{"compound": "monoclinic ZrO2", "space_group": "P21/c", "system": "C on O's site next to Nb on Zr's site", "method": "HSE06", "remark": "C_O–Nb_Zr(+7) may not be converged", "metastable transition level above valence band (+7/+6) [eV]": 2.71, "metastable transition level below conduction band (+7/+6) [eV]": 2.49}
{"compound": "(11-21) Er1 Tl1 Zn1 surface", "space_group": "P63/mmc", "system": "a half-occupied layer of Er termination above ZnTl", "method": "r2SCAN", "outer atoms move out from slab middle (Er) [Å]": -0.26}
{"compound": "K2Mn(SO4)2·2H2O", "space_group": "P-1", "system": "(010) surface, ending in H over O, from the bulk band edges", "method": "HSE06", "ionization energy [eV]": 6.71}
{"compound": "C2 Si1 V5", "space_group": "I4/mcm", "method": "r2SCAN", "nearest neighbours (V–C) [Å]": 2.11, "nearest neighbours (V–Si) [Å]": 2.47}